Computed values

Calculations on Nb4Co5Ni3 [Pm] with r2SCAN meta-GGA yield a density of states within about 0.4 eV of the Fermi level of 1.319 states/eV per atom.
Calculations on Cd substituting for In in InSn [P-6m2] (1 in 18) with DFT (PBEsol) (remark: doubtful) yield a density of states within about 0.4 eV of the Fermi level of 0.492 states/eV per atom.
Calculations on the LaAu2ZnAl(100) surface [I-4m2] (6.3 Å film) with r2SCAN meta-GGA yield a mean distance to the nearest neighbour of 2.670 Å, a distance between the film's outermost nuclei of 4.476 Å and a shortest distance between two atoms of 2.519 Å.
With r2SCAN meta-GGA, we obtain for the (10-10) surface of YbAuSb [P63mc] (12.1 Å film) a mean distance to the nearest neighbour of 2.846 Å, a distance between the film's outermost nuclei of 10.98 Å and a shortest distance between two atoms of 2.709 Å.
Calculations on SrCaAl4Po8 [P422] with PET-MAD-S 1.6 (machine-learned potential) yield a volume of 35.4 Å³/atom.
Calculations on In3Ga5C6 [Pm] with DFT (PBEsol) yield a density of states within about 0.4 eV of the Fermi level of 0.087 states/eV per atom.
With DFT-LDA, we obtain for In2GeSTe2 [P3m1] a density of states within about 0.4 eV of the Fermi level of 0.340 states/eV per atom.
Calculations on a neutral native B interstitial (B_i) in AlB7P6As2 [P3m1] (48-atom cell, from the pure elements) with PET-OMAD-S (machine-learned potential) yield a defect formation energy of 0.97 eV.
With HSE06 hybrid DFT, we obtain for a neutral In-on-Al antisite (InAl) (site 1 of 2) in InAl4N5 [Imm2] (50-atom cell, from the pure elements) a defect formation energy of 3.60 eV.
Calculations on Zn substituting for In in Mg2Ag2In [P4/mbm] (1 in 6) with r2SCAN meta-GGA (remark: doubtful) yield a density of states within about 0.4 eV of the Fermi level of 0.248 states/eV per atom.
With DFT (PBEsol), we obtain for the Pt4Pd4Zn(110) surface [I4/mmm] (17.4 Å film) a work function of 5.34 eV.
With HSE06 hybrid DFT, we obtain for an atomically thin sheet of GeSiS3 [P21/c] (1 layer) an ionization energy of 6.41 eV.
Calculations on CrPd3 [Pm-3m] with r2SCAN meta-GGA yield a net moment of 0.79 μB/atom.
Calculations on a S dopant on a N site (SN) (next to 3 Ta and 3 Ti) in Ti3TaAl2N2 [P3m1] (1 in 8) with HSE06 hybrid DFT yield a density of states within about 0.4 eV of the Fermi level of 0.356 states/eV per atom.
With HSE12, we obtain for the (110) surface of Y4ScCu5 [P4/mmm] (9.6 Å film) (remark: doubtful: it includes the strain energy of another functional's geometry) a surface energy of 1.17 J/m2.
With HSE06 hybrid DFT, we obtain for the (100) surface of Mn4RhCo3 [I4/mmm] (4.0 Å film) (remark: doubtful: it includes the strain energy of another functional's geometry) a surface energy of 1.24 J/m2.
With r2SCAN meta-GGA, we obtain for a Sn dopant on a Co site (SnCo) in L21 Co2FeAl (1 in 16) a density of states within about 0.4 eV of the Fermi level of 0.331 states/eV per atom, a spin polarisation near the Fermi level of 3.51 %, a net spin moment of the cell of 41.47 μB and a largest spin moment on one atom of 3.029 μB.
With PET-OMat-S (machine-learned potential), we obtain for Ag substituting for Si in Zn2SiO4 [I-42d] (1 in 8) a substitution energy of 11.36 eV.
Calculations on a Sc dopant on a Sr site (ScSr) in layered perovskite Sr2TiO4 (1 in 10) with DSH (remark: doubtful) yield a net spin moment of the cell of 0.500 μB and a largest spin moment on one atom of 0.107 μB.
With WC, we obtain for the Rh2Cu5(110) surface [C2/c] (8.3 Å film) a density of states within about 0.2 eV of the Fermi level of 1.152 states/eV per atom.
With r2SCAN meta-GGA, we obtain for the (0001) surface of Fe2Ni7 [P-31m] (6.0 Å film) a mean distance to the nearest neighbour of 2.441 Å, a distance between the film's outermost nuclei of 3.950 Å and a shortest distance between two atoms of 2.441 Å.
Calculations on the CdHgSeTe(11-20) surface [R3m] (6.7 Å film) with HSE06 hybrid DFT yield an electron affinity of 4.09 eV.
Calculations on a neutral Co vacancy (site 2 of 2) in TaCo6Al [P-6m2] (24-atom cell, from the pure elements) with HSE06 hybrid DFT (remark: doubtful: it includes the strain energy of another functional's geometry) yield a defect formation energy of 0.37 eV.
With AM05, we obtain for a (001) surface slab of Ni2PtF8 (about 8 Å thick (on the ordered crystal's own axes), with Cl for the outermost F) a calculated band gap of 0.29 eV.
With optB86b-vdW, we obtain for a neutral Ge-on-Al antisite (GeAl) (site 1 of 3) in Al5Ge [Cmmm] (36-atom cell, Al-rich) (remark: doubtful: it includes the strain energy of another functional's geometry) a defect formation energy of -0.03 eV.
Calculations on In6P2As3Sb [P2/m] with r2SCAN meta-GGA yield a bulk modulus of 71 GPa.
With HSE06 hybrid DFT, we obtain for Cl substituting for O (next to 2 Zr) in Ba3Zr2TaO9 [P-3m1] (1 in 18) a density of states within about 0.4 eV of the Fermi level of 0.195 states/eV per atom.
Calculations on Fe2Ir [C2/m] with r2SCAN meta-GGA yield a lattice constant a of 9.363 Å, a lattice constant b of 2.888 Å, a lattice constant c of 6.034 Å, a density of 13.07 g/cm³, a mean distance to the nearest neighbour of 2.520 Å and a β of the conventional cell of 108.8 °.
Calculations on a Br dopant on a S site (BrS) (site 1 of 3) in LiBa2AlS4 [P21/m] (1 in 16) with r2SCAN meta-GGA yield a lattice constant a of 7.284 Å, a lattice constant b of 6.982 Å, a lattice constant c of 8.255 Å, a mean distance from the doped site to its 2 nearest neighbours of 2.672 Å and a change in volume per atom of 0.738 %.
With r2SCAN+SOC, we obtain for the NaBaAgSnSe4(100) surface [I-4] (14.8 Å film) a calculated band gap of 1.57 eV.
Calculations on HfTiZr2Se2O10 [Cm] with r2SCAN+D3(BJ) (remark: doubtful) yield a mean electron mass of 4.44 m_e.
With r2SCAN meta-GGA, we obtain for a Bi dopant on a Re site (BiRe) (site 1 of 2) in MoReS2Te2 [P3m1] (1 in 6) (remark: doubtful: it includes the strain energy of another functional's geometry) a substitution energy of 0.97 eV.